rutile stannic oxide (P42/mnm), N dopant on an O site (N_O), charge +3, spin 1, about C1 symmetry, nucleus: O with 3 Sn at 2.06 to 2.15 Å, 2.7 Å from the atom with the most spin
functional: HSE
remark: this charge is never the stable one
¹⁷O A_iso: -8.78 MHz
uniaxial hyperfine constant b of the oxygen-17 nucleus (A∥ = a + 2b): -4.41 MHz
nuclear quadrupole coupling constant of ¹⁷O: 6.78 MHz
η_EFG: 0.28
spin-up minus spin-down electron count in the atom's Voronoi cell: 0.051 electrons
s contribution to the site's PAW-sphere spin magnetisation: 0.002 electrons

amorphous GaZnO_x (Ga/Zn = 2/1), O atom (bonded to 2 Ga and 2 Zn at 1.89 to 2.07 Å), quenched sample no. 1, free of defects
functional: HSE06 on r2SCAN geometries
remark: such values missed their lab check; a learned potential made the glass
¹⁷O QCC (C_Q): 3.43 MHz

originally adsorbate-free Si(100) with buckled dimer rows in p(2×2) order, with 3.4 Cl nm⁻² added by adsorption, reaction Cl(g) → Cl(surface), cell area 1.18 nm²
functional: HSE06//r2SCAN+rVV10
remark: r2SCAN+rVV10 missed its lab check on metals
ΔEr averaged over coverage from 0 to this value: -3.97 eV

BPSG with an atomic ratio B:P:Si = 3:2:14 (modeled as Si28B6P4O75), one HF molecule, transition state at the bottleneck of one cell, in a ring of 6 Si, 1 B and 7 O atoms, centered 1.99 Å from the nearest atom of the unperturbed glass, shortest contact H–O 1.60 Å
functional: r2SCAN+rVV10
remark: the glass is a bond-switching model; for the intact gas, which may also react with the glass
Bader charge q_mol of the molecule: -0.05 e
molecular bond length: 0.958 Å
maximum displacement d_max of any glass atom: 0.56 Å
strain energy of the glass network: 0.42 eV

low quartz (silicon dioxide), C dopant on an O site paired with a Sn dopant on a Si site (C_O–Sn_Si), charge +1, spin 1/2, about C1 symmetry, nucleus: Si with 4 O at 1.60 to 1.68 Å, 2.87 Å from the atom with the most spin
functional: PBEsol on HSE06 geometries
remark: this charge is never the stable one; the isotropic part lacks core polarization
²⁹Si Fermi contact term: -21.3 MHz
anisotropic ²⁹Si hyperfine constant b (A∥ = a + 2b): -2.42 MHz

homogeneous gas reaction in which Nb(CH3)3Cl2 and Si2H6 swap ligands to yield NbH(CH3)2Cl2 and CH3SiH2SiH3
functional: transition-state theory with Eckart tunneling on ωB97M-V//ωB97X-D3(BJ)
remark: not checked against measurements
base-10 logarithm of the high-pressure-limit probability of reaction per collision at 100 °C: -22.4
base-10 logarithm of the high-pressure-limit probability of reaction per collision at 200 °C: -19.0
base-10 logarithm of the high-pressure-limit probability of reaction per collision at 300 °C: -16.8
base-10 logarithm of the high-pressure-limit probability of reaction per collision at 400 °C: -15.2

amorphous In-Ga-Zn oxide (In:Ga:Zn = 2:1:2), In atom (bonded to 5 O at 2.08 to 2.22 Å), defect-free, quenched sample 1
functional: HSE06 on r2SCAN geometries
remark: such values missed their lab check, which had only other elements; a learned potential made the glass
¹¹⁵In quadrupolar coupling constant C_Q: 371 MHz

C (Fd-3m), Ti migration by the interstitial mechanism, path: the lowest for long-range travel, charge 0
functional: r²SCAN
migration barrier: 1.53 eV